Computed values

non-crystalline SiO2 with 4.1 surface OH groups per square nanometer, reaction O-H* + HfCp(NMe2)3 → O-Hf(C5H5)(NMe2)2* + HNMe2 (HfCp(NMe2)3 = (cyclopentadienyl)tris(dimethylamido)hafnium) at a full inhibitor layer of bis(dimethylamino)dimethylsilane (bound by SiMe2(NMe2)2 + H* → SiC4H12N* + C2H7N; 2.1 per nm²), 1.45 nm² cell, gas at 10 Pa; transition-state theory on HSE06-D3(BJ)//r2SCAN+rVV10 (remark: not checked against measurements; an unconfirmed saddle; includes a rearrangement of the surface; one patch of a glass that a learned potential made; the slab has a lower form; with estimated vibrations); log10 of the net rate per site in s⁻¹, ignoring competing reactions (150 °C): -5.4; log10 of the net rate per site in s⁻¹, ignoring competing reactions (250 °C): -5.4; log10 of the net rate per site in s⁻¹, ignoring competing reactions (350 °C): -5.4
isolated neutral He–Co atom pair, lowest electronic state found, head-on collision, by centre-of-mass energy; scalar-relativistic CCSD(T) (remark: not checked against measurements; less sure, as one determinant describes the pair poorly); distance of closest approach (at 1 eV): 1.739 Å